Calculated properties

formula	space group	case	theory	remark	result	expt.
HfC	Fm-3m	at the lattice parameters of TiC	PET-OMat-S (machine-learned potential)	without LO-TO splitting	highest phonon wavenumber at q = 0 (without LO–TO splitting) 609 cm-1	-
Zr3O	P6322	(0001) biaxial strain, ε = +1%	r2SCAN	-	density of states N(E) averaged over approximately E_F ± 0.2 eV 0.631 states/eV per atom; elastic strain energy 2.828 meV atom⁻¹; half-trace of the in-plane stress tensor (compression negative) 2.572 GPa	-
HfSiO4	Cmmm	-	PET-OMat-S (machine-learned potential)	-	bulk modulus B 240 GPa	-
CBr3F	Pnma	at 6 GPa	rVV10	doubtful	m_e* 1.05 m0	-
MgInAlTe4	I-4	-	PET-OMAD-S (machine-learned potential)	-	single-crystal elastic constant C44 20.53 GPa; VRH Poisson's ratio 0.216; longitudinal wave velocity of the polycrystalline aggregate 2.845 km/s; isotropic aggregate V_S 1.713 km/s; Debye temperature from elastic constants 176.3 K	-
Fe2GaC	P63/mmc	-	MS1	not the ground state	net spin moment 0.70 μB/atom	-
Mg2Al	Cmcm	-	PBEsol	-	isotropic shear modulus μ (Hill approximation) 15.76 GPa; VRH Young's modulus 42.62 GPa; relative energy E_rel (reference: C2/c structure) 1.30 meV atom⁻¹; VRH Poisson's ratio 0.352; longitudinal wave velocity of the polycrystalline aggregate 5.764 km/s; isotropic aggregate V_S 2.751 km/s	-
YRu3AlP	P-6m2	-	HSEsol	doubtful	density of states N(E) averaged over approximately E_F ± 0.2 eV 0.646 states/eV per atom	-
Mg2Zn3S2Te3	R3m	-	MACE-MPA-0 (machine-learned potential)	-	mean atomic volume 27.4 Å^3/atom	-
PoAsBr	P3m1	-	LDA (VWN)	-	theoretical band gap 0.24 eV	-
WS2	P-6m2	at 1.5 GPa	HSEsol	-	m_e* 0.54 m0	-
Fe6Al5Ga3	Pm	-	PBEsol	-	density of states N(E) averaged over approximately E_F ± 0.4 eV 0.937 states/eV per atom; spin polarization P close to the Fermi level -53.99 %; highest spin moment of any atom 1.927 Bohr magnetons	-
Mn2Co3Ni5	P4/mmm	-	MACE-MPA-0 (machine-learned potential)	-	isotropic shear modulus μ (Hill approximation) 98.46 GPa; VRH Young's modulus 244.3 GPa; single-crystal elastic constant C11 290.8 GPa; single-crystal elastic constant C12 29.96 GPa; single-crystal elastic constant C13 124.4 GPa; single-crystal elastic constant C33 298.8 GPa	-
InGaAl4Sb2As4	C2/m	-	HSE06	-	density of states N(E) averaged over approximately E_F ± 0.4 eV 0.336 states/eV per atom	-
W3Si2	P4/mbm	(001) biaxial strain, ε = +1%	r2SCAN+SOC	-	theoretical band gap 0.00 eV	-
Cd3Hg2Se3TeS	Cm	-	PBEsol	-	mean atomic volume 28.9 Å^3/atom	-
CuBr2	C2/m	-	r2SCAN	doubtful: it includes the strain energy of another functional's geometry	enthalpy of formation -0.52 eV per atom	formation enthalpy -138.5 kJ/mol (298 K)
AgPd2Zn	Fm-3m	at the lattice parameters of MgPd2Zn	r2SCAN	-	density of states N(E) averaged over approximately E_F ± 0.2 eV 0.185 states/eV per atom; ⟨v_F⟩ 9.741 10⁵ m/s	-
CsRb3Gd4S8	R-3m	-	MACE-MPA-0 (machine-learned potential)	-	bulk modulus B 38 GPa	-
NbSnPtS6	P3m1	-	r2SCAN+rVV10	-	mean atomic volume 20.5 Å^3/atom	-
Ta2GaC MAX phase	P63/mmc	+2% biaxial strain in the (0001) plane, other dimensions held	r2SCAN	-	density of states N(E) averaged over approximately E_F ± 0.2 eV 0.400 states/eV per atom; elastic strain energy 15.41 meV atom⁻¹; half-trace of the in-plane stress tensor (compression negative) 8.224 GPa	-
KWOsO6	P312	-	SCAN	-	enthalpy of formation -1.75 eV per atom	-
Ca2AsI	P3m1	strained +3.38% in shear between [0001] and [1-100]	r2SCAN+SOC	doubtful	harmonic average of the effective mass of holes over crystal directions 1.058 m0	-
ZrFeNi6	P4/mmm	-	MACE-MPA-0 (machine-learned potential)	-	mean atomic volume 12.3 Å^3/atom	-